Computed values

We ran rVV10 on AsOF (#2) and found that its computed band gap is 3.45 eV.
We ran r²SCAN on In2Sc2BN5 (#160) and found that its volume is 10.7 Å³ per atom.